First-principles data

MnPt15In4 (P4/mmm); DFT-r2SCAN; saturation magnetization 0.17 T; spin polarization P at the Fermi energy 10 %
CaEuNBr (R3m); DFT-r2SCAN; saturation magnetization 0.95 T
Ba3Co4Ge4 (I-43m); DFT-r2SCAN; saturation magnetization 0.094 T; spin polarization P at the Fermi energy -54 %
C8H4CuN4NiS4 (P42/mmc); r²SCAN+rVV10; saturation magnetization 0.031 T; spin polarization P at the Fermi energy -58 %
Li4CuWO6 (C2); r²SCAN+U; saturation magnetization 0.11 T
Y2Co5Zn5 (Pmmm); DFT-r2SCAN; saturation magnetization 0.44 T; spin polarization P at the Fermi energy -17 %
MnZrV2O6 (P1); r²SCAN+U; saturation magnetization 0.11 T
Ti6Mn5Co (Immm); DFT-r2SCAN; saturation magnetization 0.27 T; spin polarization P at the Fermi energy -65 %
Ti3ZnIn2 (P4/mmm); DFT-r2SCAN; saturation magnetization 0.16 T; spin polarization P at the Fermi energy 19 %
AgMgCrCl6 (P-31c); r²SCAN+U; saturation magnetization 0.17 T
KNaGdNbO5 (P4/nmm); DFT-r2SCAN; saturation magnetization 0.62 T
K2LiNp3S8 (P1); r²SCAN+rVV10; saturation magnetization 0.22 T